Computed values

PBE+U gives Rb2Nb4Cr2O13 (C2/m) a net magnetization of 0.0 μ_B/atom.
DFT (PBEsol) predicts that WMnO4 (Cmmm) has a net magnetization of 0.7 μ_B/atom.
DFT (PBE) gives FeNiO2 (P4/mmm) (-1.5% (001) biaxial strain) a net magnetization of 1.5 μ_B/atom.
DFT (PBEsol) gives TiVO4 (I-4m2) (-1% (110) biaxial strain) a net magnetization of 0.2 μ_B/atom.
DFT-LDA predicts that VHf2Se6 (P-3m1) has a net magnetization of 0.1 μ_B/atom.
DFT (PBE) gives Mg15V11InPb2 (Cm) a net magnetization of 0.3 μ_B/atom.
DFT (PBEsol) gives Nb2TiVO8 (Pmmm) (+3% biaxial strain in the (001) plane) a net magnetization of 0.2 μ_B/atom.
r2SCAN meta-GGA gives Na2Cr2SnO6 (C2/m) a net magnetization of 0.5 μ_B/atom.
AM05 predicts that Mn6InGaC2 (P4/mmm) (+3% biaxial strain in the (001) plane, other dimensions held) has a net magnetization of 1.3 μ_B/atom.
DFT-LDA predicts that MoVSeTe3 (P3m1) has a net magnetization of 0.1 μ_B/atom.
r2SCAN meta-GGA gives Na3CrO3 (P213) a net magnetization of 0.4 μ_B/atom.
RPBE gives HfVO4 (Pc) a net magnetization of 0.2 μ_B/atom.
r2SCAN meta-GGA predicts that Fe7NiB4 (Amm2) has a net magnetization of 1.4 μ_B/atom.
PBE+U gives RbK2MnO3 (C2/m) a net magnetization of 0.0 μ_B/atom.
DFT (PBEsol) predicts that GdAuAl3 (I4mm) has a net magnetization of 1.4 μ_B/atom.
DFT (PBEsol) predicts that Co7Ni (Pmm2) (biaxially strained by +1.5% in the (001) plane, cell otherwise fixed) has a net magnetization of 1.5 μ_B/atom.
rSCAN gives FeCoNi2 (Cmmm) (on the lattice of FeCoPt2) a net magnetization of 1.7 μ_B/atom.
DFT (PBE) predicts that AgInV2O6 (P4/mmm) (remark: doubtful) has a net magnetization of 0.1 μ_B/atom.
r2SCAN meta-GGA gives TiNi2Cu (Fm-3m) (lattice parameters set to TiNi2Au values) a net magnetization of 0.0 μ_B/atom.
DFT-LDA gives β-Fe2PO5 (at 10 gigapascals) a net magnetization of 0.0 μ_B/atom.
DFT (PBE) predicts that triclinic CuWO4 has a net magnetization of 0.2 μ_B/atom.
optB88-vdW gives TaCrN2 (P4/mmm) a net magnetization of 0.6 μ_B/atom.
r2SCAN meta-GGA predicts that LiFeF4 (I41/amd) (remark: not the ground state) has a net magnetization of 0.8 μ_B/atom.
DFT (PBEsol) predicts that CrN (I4/mmm) (-1% uniaxial strain along [001]) has a net magnetization of 0.0 μ_B/atom.
r2SCAN meta-GGA predicts that A-site-ordered BaLaMn2O6 has a net magnetization of 0.7 μ_B/atom. Experiment gives BaLaMn2O6 (P4/mmm) a saturation moment per atom of 0.6 μB (A-site ordered perovskite, tetragonal, in 5 T field, magnetization).
DFT (PBE) gives BiFeO3 (R3c) (+1% (0001) biaxial strain) (remark: not the ground state) a net magnetization of 0.8 μ_B/atom. Measurements on BiFeO3 (perovskite) find a saturation moment per atom of 0.01 μB (in a saturating field, 5 K, weak ferromagnetism of canted antiferromagnet, epitaxial film, SQUID magnetometry).
DFT (PBEsol) predicts that YCo5 (P6/mmm) (uniaxial strain ε = -2.25% along [0001]) has a net magnetization of 1.1 μ_B/atom. Experiment gives unstrained YCo5 (CaCu5 type, P6/mmm) a saturation moment per atom of 1.39 μB (4.2 K).
DFT (PBEsol) predicts that Ru2Ir5Co5 (P3m1) (-0.75% (0001) biaxial strain) has a net magnetization of 0.6 μ_B/atom.
DFT (PBE) predicts that Co2NI (P3m1) has a net magnetization of 0.0 μ_B/atom.
DFT-LDA predicts that Fe2Co2Pt3 (I4mm) has a net magnetization of 1.4 μ_B/atom.
DFT (PBEsol) gives CoHgPb4 (I422) a net magnetization of 0.2 μ_B/atom.
r2SCAN meta-GGA gives TiFe6Si6 (P6/mmm) a net magnetization of 1.0 μ_B/atom.